C$_{14}$H$_{12}$N$_2$O$_5$S (#4) / r²SCAN + spin-orbit coupling / energy separation of the spin-split valence bands 0.00 meV / conduction-band spin splitting 0.00 meV
Ca$_2$Ba$_2$SbAsO (#107) / r²SCAN + spin-orbit coupling / energy separation of the spin-split valence bands 0.00 meV / conduction-band spin splitting 0.00 meV
AlBi2Se2BrCl4 (P-1, #2) / r²SCAN + spin-orbit coupling / energy separation of the spin-split valence bands 0.00 meV / spin-splitting coefficient α$_{VB}$ 0.00 eV Å / conduction-band spin splitting 0.00 meV / conduction band spin splitting parameter α$_c$ 0.00 eV Å
lithium barium phosphide (Li$_4$Ba$_3$P$_4$) (#71) / r²SCAN + spin-orbit coupling / energy separation of the spin-split valence bands 0.00 meV / spin-splitting coefficient α$_{VB}$ 0.00 eV Å / conduction-band spin splitting 0.00 meV / conduction band spin splitting parameter α$_c$ 0.00 eV Å